DFT results

1. ThRu₂SiP (P4/mmm, tetragonal): r²SCAN net magnetic moment 0.00 μB/atom
2. Hf₂Tl₃C(0001) (P-3m1, trigonal), another termination: r2SCAN+rVV10 work function 3.91 eV